We ran PBE0-D3(BJ)//ωB97X-D3(BJ) on gaseous Ga(C5Me5) (name: (pentamethylcyclopentadienyl)gallium) (remark: not checked against measurements) and found that its ionization energy without geometry relaxation is 7.61 eV.

When gaseous HfF(NMe2)2 (name: bis(dimethylamido)fluorohafnium) is calculated with B2GP-PLYP-D3(BJ)//ωB97X-D3(BJ) (remark: not checked against measurements), the ionization energy without geometry relaxation is 6.09 eV, the adiabatic ionization energy (AIE) is 5.92 eV, the VEA is 0.38 eV, the EA_adiab is 0.40 eV and the anion vertical electron detachment energy (VEDE) is 0.52 eV.

We ran PBE0-D3(BJ)//ωB97X-D3(BJ) on gaseous AlMe2(NH2) (name: amidodimethylaluminium) and found that its ionization energy without geometry relaxation is 9.34 eV.

We ran PBE0-D3(BJ)//ωB97X-D3(BJ) on gaseous VF3 (name: vanadium trifluoride) (remark: not checked against measurements) and found that its ionization energy without geometry relaxation is 10.58 eV, its adiabatic ionization energy (AIE) is 10.11 eV, its VEA is 1.35 eV, its EA_adiab is 1.74 eV and its anion vertical electron detachment energy (VEDE) is 2.39 eV.

When gaseous CFI2 (name: fluorodiiodomethyl radical) is calculated with CCSD(T)//ωB97X-D3(BJ) (remark: not checked against measurements), the ionization energy without geometry relaxation is 8.11 eV, the VEA is 1.17 eV, the EA_adiab is 2.51 eV and the anion vertical electron detachment energy (VEDE) is 3.30 eV.

We ran B2GP-PLYP-D3(BJ)//ωB97X-D3(BJ) on gaseous ClF2 (name: chlorine difluoride) (remark: not checked against measurements) and found that its ionization energy without geometry relaxation is 12.86 eV, its adiabatic ionization energy (AIE) is 10.86 eV, its VEA is 3.54 eV, its EA_adiab is 4.74 eV and its anion vertical electron detachment energy (VEDE) is 5.11 eV.

When gaseous AlH(OtBu) (name: (tert-butoxo)hydridoaluminium) is calculated with r2SCAN-D4//ωB97X-D3(BJ) (remark: not checked against measurements), the ionization energy without geometry relaxation is 7.48 eV, the adiabatic ionization potential with rearrangement of the cation is 6.67 eV, the VEA is 0.59 eV, the EA_adiab is 0.97 eV and the anion vertical electron detachment energy (VEDE) is 1.34 eV.

When gaseous W(OH)4 (name: tetrahydroxotungsten) is calculated with B2GP-PLYP-D3(BJ)//ωB97X-D3(BJ) (remark: not checked against measurements), the ionization energy without geometry relaxation is 7.21 eV, the adiabatic ionization energy (AIE) is 6.57 eV, the EA_adiab is 0.71 eV and the anion vertical electron detachment energy (VEDE) is 1.41 eV.

When gaseous SnH3(OSiMe3) (name: trihydrido(trimethylsiloxo)tin) is calculated with PBE0-D3(BJ)//ωB97X-D3(BJ) (remark: not checked against measurements), the ionization energy without geometry relaxation is 9.41 eV, the adiabatic ionization energy (AIE) is 8.71 eV, the EA_adiab is 0.18 eV and the anion vertical electron detachment energy (VEDE) is 1.91 eV.

We ran PBE0-D3(BJ)//ωB97X-D3(BJ) on gaseous TeCl(NHMe) (name: chloro(methylamido)tellurium) (remark: not checked against measurements) and found that its ionization energy without geometry relaxation is 8.35 eV, its adiabatic ionization energy (AIE) is 8.01 eV, its VEA is 0.23 eV, its EA_adiab is 1.47 eV and its anion vertical electron detachment energy (VEDE) is 2.88 eV.

We ran r2SCAN-D4//ωB97X-D3(BJ) on gaseous GeClBr2 (name: dibromochlorogermyl radical) (remark: not checked against measurements) and found that its ionization energy without geometry relaxation is 9.23 eV, its adiabatic ionization energy (AIE) is 8.32 eV, its VEA is 2.85 eV, its EA_adiab is 3.71 eV and its anion vertical electron detachment energy (VEDE) is 4.20 eV.

We ran r2SCAN-D4//ωB97X-D3(BJ) on gaseous PCl2(SH) (name: dichloro(sulfanyl)phosphine) (remark: not checked against measurements) and found that its ionization energy without geometry relaxation is 9.54 eV, its adiabatic ionization energy (AIE) is 9.00 eV, its EA_adiab is 1.58 eV and its anion vertical electron detachment energy (VEDE) is 3.21 eV.

We ran ωB97M-V//ωB97X-D3(BJ) on gaseous GaFI (name: fluoroiodogallium) (remark: not checked against measurements) and found that its ionization energy without geometry relaxation is 9.05 eV, its adiabatic ionization energy (AIE) is 8.13 eV and its EA_adiab is 3.12 eV.

When gaseous GeCl2(NH3) (name: amminedichlorogermanium) is calculated with PBE0-D3(BJ)//ωB97X-D3(BJ) (remark: not checked against measurements), the ionization energy without geometry relaxation is 9.14 eV, the adiabatic ionization energy (AIE) is 8.54 eV, the AEA (anion consists of loosely bound fragments) is 0.87 eV and the vertical photodetachment energy of the anion (loosely associated fragments) is 1.94 eV.

When gaseous GaH2(OH2) (name: aquadihydridogallium) is calculated with CCSD(T)//ωB97X-D3(BJ) (remark: not checked against measurements), the ionization energy without geometry relaxation is 7.05 eV, the adiabatic ionization energy (AIE) is 5.77 eV, the VEA is 0.20 eV, the AEA (anion consists of loosely bound fragments) is 1.32 eV and the vertical photodetachment energy of the anion (loosely associated fragments) is 2.14 eV.

We ran PBE0-D3(BJ)//ωB97X-D3(BJ) on gaseous Te(OMe)2 (name: dimethoxotellurium) (remark: not checked against measurements) and found that its ionization energy without geometry relaxation is 8.16 eV, its adiabatic ionization energy (AIE) is 7.87 eV, its EA_adiab is 1.25 eV and its anion vertical electron detachment energy (VEDE) is 2.62 eV.

We ran ωB97M-V//ωB97X-D3(BJ) on gaseous MoCpF (name: (cyclopentadienyl)fluoromolybdenum) (remark: not checked against measurements) and found that its ionization energy without geometry relaxation is 6.82 eV, its adiabatic ionization energy (AIE) is 6.69 eV, its VEA is 0.45 eV, its EA_adiab is 0.54 eV and its anion vertical electron detachment energy (VEDE) is 0.53 eV.

We ran B2GP-PLYP-D3(BJ)//ωB97X-D3(BJ) on gaseous TiCpMe3 (name: (cyclopentadienyl)trimethyltitanium) (remark: not checked against measurements) and found that its ionization energy without geometry relaxation is 9.10 eV, its adiabatic ionization potential with rearrangement of the cation is 6.47 eV, its VEA is -0.02 eV, its EA_adiab is 0.51 eV and its anion vertical electron detachment energy (VEDE) is 0.80 eV.

When gaseous SiCl(OSiH3) (name: chloro(siloxo)silicon) is calculated with PBE0-D3(BJ)//ωB97X-D3(BJ) (remark: not checked against measurements), the ionization energy without geometry relaxation is 9.72 eV, the adiabatic ionization energy (AIE) is 8.94 eV, the VEA is 0.48 eV, the EA_adiab is 0.81 eV and the anion vertical electron detachment energy (VEDE) is 1.11 eV.

We ran r2SCAN-D4//ωB97X-D3(BJ) on gaseous ScMe2 (name: dimethylscandium) (remark: not checked against measurements) and found that its ionization energy without geometry relaxation is 6.10 eV, its adiabatic ionization energy (AIE) is 5.97 eV, its VEA is 0.68 eV, its EA_adiab is 0.73 eV and its anion vertical electron detachment energy (VEDE) is 0.74 eV.

When gaseous InMe(vinyl) (name: methyl(vinyl)indium) is calculated with r2SCAN-D4//ωB97X-D3(BJ) (remark: not checked against measurements), the ionization energy without geometry relaxation is 6.97 eV, the adiabatic ionization energy (AIE) is 5.96 eV, the VEA is 0.82 eV, the EA_adiab is 1.32 eV and the anion vertical electron detachment energy (VEDE) is 1.55 eV.

We ran B2GP-PLYP-D3(BJ)//ωB97X-D3(BJ) on gaseous RuMe(CO) (name: carbonyl(methyl)ruthenium) (remark: not checked against measurements) and found that its ionization energy without geometry relaxation is 7.75 eV, its adiabatic ionization energy (AIE) is 7.64 eV and its VEA is 1.29 eV.

We ran PBE0-D3(BJ)//ωB97X-D3(BJ) on gaseous C7F8 (name: octafluorotoluene) and found that its ionization energy without geometry relaxation is 10.00 eV and its adiabatic ionization energy (AIE) is 9.59 eV.

We ran B2GP-PLYP-D3(BJ)//ωB97X-D3(BJ) on gaseous SiH(OEt)2 (name: diethoxohydridosilicon) (remark: not checked against measurements) and found that its ionization energy without geometry relaxation is 7.47 eV, its adiabatic ionization energy (AIE) is 6.08 eV, its VEA is 0.31 eV, its EA_adiab is 1.19 eV and its anion vertical electron detachment energy (VEDE) is 1.95 eV.

We ran B2GP-PLYP-D3(BJ)//ωB97X-D3(BJ) on gaseous Sn(NEtMe)4 (name: tetrakis(ethylmethylamido)tin) (remark: not checked against measurements) and found that its ionization energy without geometry relaxation is 7.45 eV, its adiabatic ionization energy (AIE) is 6.84 eV, its EA_adiab is 0.29 eV and its anion vertical electron detachment energy (VEDE) is 1.62 eV.

We ran ωB97M-V//ωB97X-D3(BJ) on gaseous SnMeI3 (name: triiodo(methyl)tin) (remark: not checked against measurements) and found that its ionization energy without geometry relaxation is 9.47 eV, its adiabatic ionization energy (AIE) is 8.96 eV and its EA_adiab is 2.17 eV.

When gaseous IrI(CO)2 (name: dicarbonyliodoiridium) is calculated with PBE0-D3(BJ)//ωB97X-D3(BJ) (remark: not checked against measurements), the ionization energy without geometry relaxation is 9.17 eV, the adiabatic ionization energy (AIE) is 8.92 eV and the EA_adiab is 2.25 eV.

We ran CCSD(T)//ωB97X-D3(BJ) on gaseous CuCl(OH) (name: chloro(hydroxo)copper) (remark: not checked against measurements) and found that its ionization energy without geometry relaxation is 10.81 eV, its VEA is 3.47 eV, its EA_adiab is 3.52 eV and its anion vertical electron detachment energy (VEDE) is 3.76 eV.

When gaseous Al(SiH3)Cl (name: chloro(silyl)aluminium) is calculated with ωB97M-V//ωB97X-D3(BJ) (remark: not checked against measurements), the ionization energy without geometry relaxation is 7.51 eV, the adiabatic ionization energy (AIE) is 6.68 eV, the VEA is 1.44 eV, the EA_adiab is 1.96 eV and the anion vertical electron detachment energy (VEDE) is 2.27 eV.

We ran ωB97M-V//ωB97X-D3(BJ) on gaseous Cr(CO)6 (name: hexacarbonylchromium) (remark: far from the other functionals) and found that its ionization energy without geometry relaxation is 8.28 eV.

We ran B2GP-PLYP-D3(BJ)//ωB97X-D3(BJ) on gaseous Al(iBu)3 (name: triisobutylaluminium (TIBA)) and found that its ionization energy without geometry relaxation is 8.69 eV and its adiabatic ionization energy (AIE) is 7.90 eV.

When gaseous Ta(NtBu)Br (name: bromo(tert-butylimido)tantalum) is calculated with r2SCAN-D4//ωB97X-D3(BJ) (remark: not checked against measurements; a ground state's spin is unsure), the ionization energy without geometry relaxation is 6.97 eV, the adiabatic ionization energy (AIE) is 6.74 eV, the VEA is 1.34 eV and the EA_adiab is 1.62 eV.